Calculated properties

[r2SCAN+rVV10] clean RuAl(110), surface Ru atom (bonded to 6 Al and 4 Ru, and to Mg of the adsorbate; level with the adsorbate-free surface's top heavy atom; one of 2 alike) beside intact adsorbed MgCp2, surface coverage 1.00 nm⁻² (remark: partly dissociated, with a bond stretched by over 18%; at best metastable, as a reacted form is lower): distance from Ru to its nearest bonded Al neighbour = 2.54 Å, maximum Ru–Al bond length = 2.60 Å, shortest Ru–Ru bond length = 2.83 Å, max. Ru-Ru bond distance = 3.14 Å, surface–adsorbate Ru–Mg bond length = 2.69 Å